DFT results

| compound | space group | theory | G-modulus [GPa] | Young's modulus [GPa] |
|---|---|---|---|---|
| NaPd3Si2 | Imm2 | DFT (r2SCAN) | 51 | 134 |
| CuScS2 | P3m1, no. 156 | DFT (r2SCAN) | 41 | 107 |
| MnCuGe | Pnma | DFT (r2SCAN) | 42 | 111 |
| Li2GeO3 | C2/c | DFT (r2SCAN) | 110.7 | 262 |